## ordered Hf0.5Ti0.5N in P4/mmm, no. 123, (1 1 0) facet
r2SCAN+rVV10 results
vacuum work function: 2.38 eV